Simulation summary

crystal; symmetry; system; method; remark; isotropic ¹⁷⁷Hf hyperfine coupling a [MHz]; axial ¹⁷⁷Hf hyperfine coupling b (A∥ = a + 2b) [MHz]
monoclinic HfO2; P21/c; Al on Hf's site next to Y on Hf's site, charge -1, spin 1/2, about C1 symmetry, nucleus: Hf with 7 O at 2.07 to 2.21 Å, 3.17 Å from the atom with the most spin; DD-PBE0 on HSE06 geometries; "this charge is never the stable one; the isotropic part lacks core polarization"; -8.37; -0.37